Simulation summary

Crystal  Space group  Theory  Result
MnInSn2Se4  P2/m  r²SCAN+rVV10  band centre from the Fermi level (filled shells, Sn 5s) -6.52 eV; electrons per atom (filled shells, Sn 5p) 1.7; electrons per atom (filled shells, Se 4p) 4.6; band centre from the Fermi level (filled shells, Se 4p) -3.85 eV
ZrFeRbS3  Cmcm  r2SCAN  band centre from the Fermi level (filled shells, S 3p) -4.09 eV
Ni3SnS4  C2  r2SCAN  band centre from the Fermi level (filled shells, S 3p) -4.82 eV
La4CSe3  P2/c  r²SCAN+rVV10  band centre from the Fermi level (filled shells, Se 4p) -4.08 eV
Ir4InSe8  F-43m  r2SCAN  band centre from the Fermi level (filled shells, Se 4p) -3.56 eV
Mo6CeS8  R-3  r2SCAN  band centre from the Fermi level (filled shells, S 3p) -3.93 eV
Sn2Cu5S7  C2  r2SCAN  band centre from the Fermi level (filled shells, S 3p) -4.09 eV
TaTiCAs  P6_3mc  r2SCAN  band centre from the Fermi level (filled shells, As 4s) -11.68 eV; electrons per atom (filled shells, As 4p) 3.7; band centre from the Fermi level (filled shells, As 4p) -3.76 eV
GaY4CTe  Cmcm  r2SCAN  band centre from the Fermi level (filled shells, C 2p) -2.70 eV; electrons per atom (filled shells, Te 5s) 1.6; band centre from the Fermi level (filled shells, Te 5s) -12.99 eV; electrons per atom (filled shells, Te 5p) 4.4; band centre from the Fermi level (filled shells, Te 5p) -4.78 eV
Li3Cr2PaSe6  C2/m  r2SCAN  band centre from the Fermi level (filled shells, Se 4p) -3.61 eV
AuTlSe  Imma  r²SCAN+rVV10  band centre from the Fermi level (filled shells, Se 4p) -2.63 eV
La3CrC3  Cmcm  r2SCAN  band centre from the Fermi level (filled shells, C 2p) -2.34 eV
ZrScCS  P-6m2  r2SCAN  band centre from the Fermi level (filled shells, S 3p) -4.62 eV
Bi2La4AsSe  P2/m  r²SCAN+rVV10  band centre from the Fermi level (filled shells, Bi 6p) -2.09 eV; electrons per atom (filled shells, As 4s) 1.5; band centre from the Fermi level (filled shells, As 4s) -10.47 eV; electrons per atom (filled shells, As 4p) 3.8; band centre from the Fermi level (filled shells, As 4p) -2.58 eV; electrons per atom (filled shells, Se 4p) 4.6
In4As3S  I-42m  r²SCAN+rVV10  band centre from the Fermi level (filled shells, As 4p) -4.08 eV; electrons per atom (filled shells, S 3p) 4.6; band centre from the Fermi level (filled shells, S 3p) -5.16 eV
MgEuBaAs2  Cmc2_1  r²SCAN+rVV10  band centre from the Fermi level (filled shells, As 4s) -10.69 eV; electrons per atom (filled shells, As 4p) 4.5; band centre from the Fermi level (filled shells, As 4p) -2.62 eV
Bi3Te2Se  P-3m1  r²SCAN+rVV10  band centre from the Fermi level (filled shells, Te 5p) -3.03 eV; electrons per atom (filled shells, Se 4p) 4.4; band centre from the Fermi level (filled shells, Se 4p) -3.14 eV
Bi3TeS2  P-3m1  r²SCAN+rVV10  band centre from the Fermi level (filled shells, Te 5p) -3.06 eV; electrons per atom (filled shells, S 3p) 4.7; band centre from the Fermi level (filled shells, S 3p) -3.46 eV
PuCsCl14  C2  r²SCAN+rVV10  band centre from the Fermi level (filled shells, Cl 3p) -1.97 eV
MgLa3Sr3Te8  R-3m  r²SCAN+rVV10  band centre from the Fermi level (filled shells, Te 5p) -3.25 eV
TaHf2Te6  C2/m  r²SCAN+rVV10  band centre from the Fermi level (filled shells, Te 5p) -3.05 eV
PaTe2Cl2  C2/m  r²SCAN+rVV10  band centre from the Fermi level (filled shells, Te 5p) -2.68 eV; electrons per atom (filled shells, Cl 3p) 5.2; band centre from the Fermi level (filled shells, Cl 3p) -4.87 eV
enargite-type Cu3SbS4  -  r2SCAN  band centre from the Fermi level (filled shells, S 3p) -4.50 eV
Ir4InTe8  F-43m  r²SCAN+rVV10  band centre from the Fermi level (filled shells, Te 5s) -11.64 eV; electrons per atom (filled shells, Te 5p) 4.1; band centre from the Fermi level (filled shells, Te 5p) -3.41 eV